Computed values

compound, symmetry, functional, remark, result
IrCu5, R32, PET-OMAD-S (machine-learned potential), -, elastic constant C44 45.75 GPa; Poisson's ratio (Hill average) 0.362; longitudinal speed of sound in a polycrystal 4.666 km/s; transverse speed of sound in a polycrystal 2.169 km/s; elastic Debye temperature 318.4 K
Ag2ZrF6, P-31m, HSE06, doubtful: the cell is unstable against strain in DFT, elastic constant C44 11.99 GPa; Poisson's ratio (Hill average) 0.422; longitudinal speed of sound in a polycrystal 3.544 km/s; transverse speed of sound in a polycrystal 1.301 km/s; elastic Debye temperature 173.1 K
BaLaRh2Ge2, P4mm, PET-OMAD-S (machine-learned potential), -, elastic constant C44 15.00 GPa; Poisson's ratio (Hill average) 0.307; longitudinal speed of sound in a polycrystal 3.620 km/s; transverse speed of sound in a polycrystal 1.909 km/s; elastic Debye temperature 219.2 K
MgScPtZn, F-43m, HSE06, -, elastic constant C44 66.86 GPa; Poisson's ratio (Hill average) 0.313; longitudinal speed of sound in a polycrystal 4.457 km/s; transverse speed of sound in a polycrystal 2.323 km/s; elastic Debye temperature 300.2 K
AgGa3, P4/mmm, PBEsol, -, elastic constant C44 -1.31 GPa
NaAlS2, R-3m, MACE-MPA-0 (machine-learned potential), -, elastic constant C44 30.57 GPa; Poisson's ratio (Hill average) 0.234; longitudinal speed of sound in a polycrystal 6.562 km/s; transverse speed of sound in a polycrystal 3.866 km/s; elastic Debye temperature 484.3 K
Cd7S6Se, R3m, Stillinger-Weber (force field), -, elastic constant C44 37.25 GPa; Poisson's ratio (Hill average) 0.228; longitudinal speed of sound in a polycrystal 4.767 km/s; transverse speed of sound in a polycrystal 2.830 km/s; elastic Debye temperature 318.2 K
CaZrB4, P6/mmm, PET-OMat-S (machine-learned potential), -, elastic constant C44 121.2 GPa; Poisson's ratio (Hill average) 0.160; longitudinal speed of sound in a polycrystal 9.161 km/s; transverse speed of sound in a polycrystal 5.829 km/s; elastic Debye temperature 851.8 K